At the rev-vdW-DF2 level, the band of the C-C stretch of CH3 bonded to C (mixed with the rock of CH3 bonded to C; the higher in wavenumber of 2 such; 3 modes per cell) at the reacting site after the step O-H* + Hf(OiPr)4 → O-Hf(OiPr)3* + iPrOH on alpha-cristobalite SiO2 (101) surface carrying 4.9 × 10¹⁴ single silanols/cm² (1.6 nm² cell) (remark: not checked against measurements; the product may have lower forms) shows an infrared intensity per cell for polarization perpendicular to the surface of 9.7 km/mol.
At the DFT-PBEsol level, the band of the Si-Cl stretch of Cl bonded to Si (one mode per cell) at the reacting site before the step Cl* + H* → HCl(g) (at the two atoms of one dimer (Si-Cl and C-H)) on otherwise pristine 2×1-reconstructed silicon (001) surface (2.4 nm² cell) (remark: not checked against measurements) shows an infrared intensity per cell for polarization perpendicular to the surface of 31 km/mol.
According to r2SCAN+rVV10, the band of the bend of OH bonded to three Hf (mixed with the twist of NH2 bonded to two Hf; the lower in wavenumber of 2 such; one mode per cell) at the reacting site after the step N-H* + HfCl4 → N-HfCl3* + HCl on monoclinic HfO2(001) after amination, bearing bridging NH2 at 3.8 nm⁻² and bridging OH at 3.8 nm⁻² (1.1 nm² cell) (remark: not checked against measurements; the product may have lower forms) has an infrared intensity per cell for polarization perpendicular to the surface of 8.3 km/mol.
According to DFT-PBEsol, the band of the rock of CH3 bonded to Si (mixed with the antisymmetric Si-C stretch of CH3 bonded to Si; the 3rd highest in wavenumber of 3 such; 3 modes per cell) at the reacting site after the step SiMe3(NMe2) → SiMe3* + NMe2* on clean GaAs(110) (1.4 nm² cell) (remark: not checked against measurements; the product may have lower forms; rough, from few k-points) has an in-plane IR intensity per cell (x + y) of 22 km/mol.
At the rev-vdW-DF2 level, the band of the symmetric Mo-C stretch of CH3 bonded to three Mo (one mode per cell) at the reacting site after the step AlMe3 → AlMe2* + Me* on bare (110)-oriented Mo (1.1 nm² cell) (remark: not checked against measurements; the product may have lower forms) shows an infrared intensity per cell for polarization perpendicular to the surface of 0.1 km/mol.
According to rev-vdW-DF2, the band of the symmetric N-H stretch of NH2 bonded to Hf (one mode per cell) at the reacting site before the step N-Hf(NH2)(NEtMe)2* + NH3 → N-Hf(NH2)2(NEtMe)* + HNEtMe (earlier: Hf(NEtMe)4 binds at N-H and loses NEtMe as HNEtMe, then NH3 replaces the grafted group's NEtMe with NH2, releasing HNEtMe) on β-Si3N4(0001) with 6.0 NH2/nm² and 6.0 NH/nm² (1.5 nm² cell) (remark: not checked against measurements) has an infrared intensity per cell for polarization perpendicular to the surface of 1.2 km/mol.
According to rev-vdW-DF2, the band of the rock of CH3 bonded to C (mixed with the twist of CH2 bonded to C and Zn; the highest in wavenumber of 4 such; one mode per cell) at the reacting site after the step ZnEt2 → ZnEt* + Et* on Ru(0001), with a quarter layer of O in hcp hollows (2×2) (1.0 nm² cell) (remark: not checked against measurements; the product may have lower forms) has an infrared intensity per cell for polarization perpendicular to the surface of 0.0 km/mol.
According to DFT-PBEsol, the band of the bend of OH bonded to two Al (mixed with the bend of OH bonded to two Al and Hf; the 2nd highest in wavenumber of 3 such; 5 modes per cell) at the reacting site before the step O-H* + (O)2HfCl2* → (O)3HfCl* + HCl (earlier: HfCl4 binds at O-H and loses Cl as HCl, then the grafted group loses Cl as HCl to another O-H) on hydroxylated α-Al2O3(0001) with a bridging OH density of 15.3 nm⁻² (1.4 nm² cell) (remark: not checked against measurements) has an infrared intensity per cell for polarization perpendicular to the surface of 220 km/mol.